Simulation summary

Task: estimate the RPBE on r2SCAN geometries result for an Zn atom occupying an Ta site in amorphous Ta2N (mean over sites) (remark: not checked against measurements; a learned potential made the glass; only 1 site gave a value; sites were chosen for an easy hop of the host's atom).
Answer: binding energy with an adjacent tantalum vacancy, positive when binding is favorable 0.39 eV

Q: What does PBEsol on r2SCAN geometries give for Mg on Ta's site in amorphous Ru50Ta50 (mean over sites) (remark: not checked against measurements; a learned potential made the glass; only 2 sites gave a value; sites were chosen for an easy hop of the host's atom)?
A: The binding energy with an adjacent tantalum vacancy, positive when binding is favorable is 0.09 eV and the migration barrier into a neighboring Ta vacancy is 0.12 eV.

Q: What does DFT (r2SCAN) give for an Al atom occupying an Ta site in amorphous Ta75Si25 (mean over sites) (remark: not checked against measurements; a learned potential made the glass; sites were chosen for an easy hop of the host's atom)?
A: The binding energy with an adjacent tantalum vacancy, positive when binding is favorable is 0.06 eV, the migration barrier into a neighboring Ta vacancy is 0.39 eV and the activation energy offset from tantalum self-diffusion by vacancy hopping (migration energy difference minus vacancy binding energy) is -0.17 eV.

Q: What does RPBE on r2SCAN geometries give for an La atom occupying an Ta site in amorphous TaN (mean over sites) (remark: not checked against measurements; a learned potential made the glass; some hops differ from the host atom's; some hops don't start from their lowest state; sites were chosen for an easy hop of the host's atom)?
A: The binding energy with an adjacent tantalum vacancy, positive when binding is favorable is 1.76 eV.

Q: What does RPBE on r2SCAN geometries give for an Ir atom occupying an Ta site in amorphous TaB2 (mean over sites) (remark: not checked against measurements; a learned potential made the glass; some hops differ from the host atom's; sites were chosen for an easy hop of the host's atom)?
A: The binding energy with an adjacent tantalum vacancy, positive when binding is favorable is 0.04 eV and the activation energy offset from tantalum self-diffusion by vacancy hopping (migration energy difference minus vacancy binding energy) is -1.13 eV.

Task: estimate the DFT (r2SCAN) result for an Mo atom occupying an Ta site in amorphous Ta4N (mean over sites) (remark: not checked against measurements; a learned potential made the glass; some hops differ from the host atom's; sites were chosen for an easy hop of the host's atom).
Answer: binding energy with an adjacent tantalum vacancy, positive when binding is favorable -0.13 eV and activation energy offset from tantalum self-diffusion by vacancy hopping (migration energy difference minus vacancy binding energy) 0.43 eV

Task: estimate the PBEsol on r2SCAN geometries result for an Ge atom occupying an Ta site in amorphous Ru50Ta50 (mean over sites) (remark: not checked against measurements; a learned potential made the glass; only 1 site gave a value; sites were chosen for an easy hop of the host's atom).
Answer: binding energy with an adjacent tantalum vacancy, positive when binding is favorable 0.46 eV

Task: estimate the RPBE on r2SCAN geometries result for V on Ta's site in amorphous Ta36Si14N50 (mean over sites) (remark: not checked against measurements; a learned potential made the glass; only 1 site gave a value; sites were chosen for an easy hop of the host's atom).
Answer: binding energy with an adjacent tantalum vacancy, positive when binding is favorable -0.74 eV, migration barrier into a neighboring Ta vacancy 0.73 eV and activation energy offset from tantalum self-diffusion by vacancy hopping (migration energy difference minus vacancy binding energy) 0.45 eV

Task: estimate the PBEsol on r2SCAN geometries result for an Rh atom occupying an Ta site in amorphous Ni50Ta50 (mean over sites) (remark: not checked against measurements; a learned potential made the glass; only 2 sites gave a value; sites were chosen for an easy hop of the host's atom).
Answer: binding energy with an adjacent tantalum vacancy, positive when binding is favorable -0.44 eV and migration barrier into a neighboring Ta vacancy 0.58 eV

Q: What does RPBE on r2SCAN geometries give for an W atom occupying an Ta site in amorphous Ta75Si25 (mean over sites) (remark: not checked against measurements; a learned potential made the glass; sites were chosen for an easy hop of the host's atom)?
A: The binding energy with an adjacent tantalum vacancy, positive when binding is favorable is -0.11 eV, the migration barrier into a neighboring Ta vacancy is 0.91 eV and the activation energy offset from tantalum self-diffusion by vacancy hopping (migration energy difference minus vacancy binding energy) is 0.57 eV.

Task: estimate the DFT (r2SCAN) result for an Sn atom occupying an Ta site in amorphous Ta50N32O18 (mean over sites) (remark: not checked against measurements; a learned potential made the glass; some hops differ from the host atom's; sites were chosen for an easy hop of the host's atom).
Answer: binding energy with an adjacent tantalum vacancy, positive when binding is favorable 0.50 eV

Task: estimate the DFT (r2SCAN) result for an Rh atom occupying an Ta site in amorphous Ta39Al14N47 (mean over sites) (remark: not checked against measurements; a learned potential made the glass; some hops don't start from their lowest state; only 2 sites gave a value; sites were chosen for an easy hop of the host's atom).
Answer: binding energy with an adjacent tantalum vacancy, positive when binding is favorable -1.06 eV and activation energy offset from tantalum self-diffusion by vacancy hopping (migration energy difference minus vacancy binding energy) 0.87 eV

Task: estimate the PBEsol on r2SCAN geometries result for W on Ta's site in amorphous TaB2 (mean over sites) (remark: not checked against measurements; a learned potential made the glass; sites were chosen for an easy hop of the host's atom).
Answer: binding energy with an adjacent tantalum vacancy, positive when binding is favorable -0.03 eV, migration barrier into a neighboring Ta vacancy 1.83 eV and activation energy offset from tantalum self-diffusion by vacancy hopping (migration energy difference minus vacancy binding energy) -0.11 eV

Q: What does DFT (r2SCAN) give for an Al atom occupying an Ta site in amorphous Ru50Ta50 (mean over sites) (remark: not checked against measurements; a learned potential made the glass; only 1 site gave a value; sites were chosen for an easy hop of the host's atom)?
A: The binding energy with an adjacent tantalum vacancy, positive when binding is favorable is 0.05 eV.

Q: What does DFT (r2SCAN) give for an Mo atom occupying an Ta site in amorphous Ta50N32O18 (mean over sites) (remark: not checked against measurements; a learned potential made the glass; some hops differ from the host atom's; sites were chosen for an easy hop of the host's atom)?
A: The binding energy with an adjacent tantalum vacancy, positive when binding is favorable is -0.35 eV.

Q: What does RPBE on r2SCAN geometries give for an Si atom occupying an Ta site in amorphous TaC (mean over sites) (remark: not checked against measurements; a learned potential made the glass; some hops differ from the host atom's; only 2 sites gave a value; sites were chosen for an easy hop of the host's atom)?
A: The binding energy with an adjacent tantalum vacancy, positive when binding is favorable is 0.43 eV and the activation energy offset from tantalum self-diffusion by vacancy hopping (migration energy difference minus vacancy binding energy) is -1.49 eV.

Task: estimate the RPBE on r2SCAN geometries result for an Mo atom occupying an Ta site in amorphous Ta75Si25 (mean over sites) (remark: not checked against measurements; a learned potential made the glass; sites were chosen for an easy hop of the host's atom).
Answer: binding energy with an adjacent tantalum vacancy, positive when binding is favorable -0.06 eV, migration barrier into a neighboring Ta vacancy 0.77 eV and activation energy offset from tantalum self-diffusion by vacancy hopping (migration energy difference minus vacancy binding energy) 0.38 eV

Task: estimate the PBEsol on r2SCAN geometries result for an Zr atom occupying an Ta site in amorphous Ta4N5 (mean over sites) (remark: not checked against measurements; a learned potential made the glass; sites were chosen for an easy hop of the host's atom).
Answer: binding energy with an adjacent tantalum vacancy, positive when binding is favorable 0.11 eV, migration barrier into a neighboring Ta vacancy 0.93 eV and activation energy offset from tantalum self-diffusion by vacancy hopping (migration energy difference minus vacancy binding energy) -0.21 eV

Task: estimate the RPBE on r2SCAN geometries result for Rh on Ta's site in amorphous Ru37Ta37N26 (mean over sites) (remark: not checked against measurements; a learned potential made the glass; only 2 sites gave a value; sites were chosen for an easy hop of the host's atom).
Answer: binding energy with an adjacent tantalum vacancy, positive when binding is favorable -0.45 eV, migration barrier into a neighboring Ta vacancy 0.76 eV and activation energy offset from tantalum self-diffusion by vacancy hopping (migration energy difference minus vacancy binding energy) -0.29 eV

Task: estimate the PBEsol on r2SCAN geometries result for an In atom occupying an Ta site in amorphous Ta36Si14N50 (mean over sites) (remark: not checked against measurements; a learned potential made the glass; some hops differ from the host atom's; only 1 site gave a value; sites were chosen for an easy hop of the host's atom).
Answer: binding energy with an adjacent tantalum vacancy, positive when binding is favorable 1.05 eV

Task: estimate the DFT (r2SCAN) result for an Pt atom occupying an Ta site in amorphous Ta50Si20N30 (mean over sites) (remark: not checked against measurements; a learned potential made the glass; some hops differ from the host atom's; sites were chosen for an easy hop of the host's atom).
Answer: binding energy with an adjacent tantalum vacancy, positive when binding is favorable 0.18 eV and activation energy offset from tantalum self-diffusion by vacancy hopping (migration energy difference minus vacancy binding energy) -1.18 eV

Q: What does PBEsol on r2SCAN geometries give for Y on Ta's site in amorphous Ta4N5 (mean over sites) (remark: not checked against measurements; a learned potential made the glass; only 2 sites gave a value; sites were chosen for an easy hop of the host's atom)?
A: The binding energy with an adjacent tantalum vacancy, positive when binding is favorable is 0.21 eV, the migration barrier into a neighboring Ta vacancy is 1.21 eV and the activation energy offset from tantalum self-diffusion by vacancy hopping (migration energy difference minus vacancy binding energy) is -0.44 eV.

Q: What does RPBE on r2SCAN geometries give for an Ru atom occupying an Ta site in amorphous Ir45Ta55 (mean over sites) (remark: not checked against measurements; a learned potential made the glass; only 2 sites gave a value; sites were chosen for an easy hop of the host's atom)?
A: The binding energy with an adjacent tantalum vacancy, positive when binding is favorable is -0.78 eV and the migration barrier into a neighboring Ta vacancy is 0.70 eV.

Q: What does PBEsol on r2SCAN geometries give for an Ru atom occupying an Ta site in amorphous Cu50Ta50 (mean over sites) (remark: not checked against measurements; a learned potential made the glass; only 2 sites gave a value; sites were chosen for an easy hop of the host's atom)?
A: The binding energy with an adjacent tantalum vacancy, positive when binding is favorable is -0.49 eV and the migration barrier into a neighboring Ta vacancy is 0.90 eV.

Task: estimate the PBEsol on r2SCAN geometries result for an Mo atom occupying an Ta site in amorphous Ru37Ta37N26 (mean over sites) (remark: not checked against measurements; a learned potential made the glass; some hops differ from the host atom's; only 2 sites gave a value; sites were chosen for an easy hop of the host's atom).
Answer: binding energy with an adjacent tantalum vacancy, positive when binding is favorable -0.18 eV and activation energy offset from tantalum self-diffusion by vacancy hopping (migration energy difference minus vacancy binding energy) 0.15 eV

Q: What does DFT (r2SCAN) give for an Li atom occupying an Ta site in amorphous Ta2N (mean over sites) (remark: not checked against measurements; a learned potential made the glass; sites were chosen for an easy hop of the host's atom)?
A: The binding energy with an adjacent tantalum vacancy, positive when binding is favorable is 0.31 eV.

Task: estimate the RPBE on r2SCAN geometries result for an Ru atom occupying an Ta site in amorphous Ta4N5 (mean over sites) (remark: not checked against measurements; a learned potential made the glass; sites were chosen for an easy hop of the host's atom).
Answer: binding energy with an adjacent tantalum vacancy, positive when binding is favorable -0.68 eV, migration barrier into a neighboring Ta vacancy 1.03 eV and activation energy offset from tantalum self-diffusion by vacancy hopping (migration energy difference minus vacancy binding energy) 0.29 eV

Q: What does PBEsol on r2SCAN geometries give for B on Ta's site in amorphous Ta2N (mean over sites) (remark: not checked against measurements; a learned potential made the glass; some hops don't start from their lowest state; some hops differ from the host atom's; only 2 sites gave a value; sites were chosen for an easy hop of the host's atom)?
A: The binding energy with an adjacent tantalum vacancy, positive when binding is favorable is -0.10 eV and the activation energy offset from tantalum self-diffusion by vacancy hopping (migration energy difference minus vacancy binding energy) is -0.43 eV.

Q: What does RPBE on r2SCAN geometries give for Au on Ta's site in amorphous TaC (mean over sites) (remark: not checked against measurements; a learned potential made the glass; some hops differ from the host atom's; some hops don't start from their lowest state; sites were chosen for an easy hop of the host's atom)?
A: The binding energy with an adjacent tantalum vacancy, positive when binding is favorable is 0.73 eV.

Task: estimate the PBEsol on r2SCAN geometries result for an Si atom occupying an Ta site in amorphous TaN (mean over sites) (remark: not checked against measurements; a learned potential made the glass; some hops don't start from their lowest state; sites were chosen for an easy hop of the host's atom).
Answer: binding energy with an adjacent tantalum vacancy, positive when binding is favorable 0.31 eV, migration barrier into a neighboring Ta vacancy 0.50 eV and activation energy offset from tantalum self-diffusion by vacancy hopping (migration energy difference minus vacancy binding energy) -1.45 eV

Task: estimate the PBEsol on r2SCAN geometries result for an W atom occupying an Ta site in amorphous TaN (mean over sites) (remark: not checked against measurements; a learned potential made the glass; some hops don't start from their lowest state; some hops differ from the host atom's; sites were chosen for an easy hop of the host's atom).
Answer: binding energy with an adjacent tantalum vacancy, positive when binding is favorable -0.18 eV and activation energy offset from tantalum self-diffusion by vacancy hopping (migration energy difference minus vacancy binding energy) 0.02 eV

Q: What does RPBE on r2SCAN geometries give for Ir on Ta's site in amorphous TaN (mean over sites) (remark: not checked against measurements; a learned potential made the glass; some hops don't start from their lowest state; some hops differ from the host atom's; only 2 sites gave a value; sites were chosen for an easy hop of the host's atom)?
A: The binding energy with an adjacent tantalum vacancy, positive when binding is favorable is -0.48 eV and the activation energy offset from tantalum self-diffusion by vacancy hopping (migration energy difference minus vacancy binding energy) is -0.48 eV.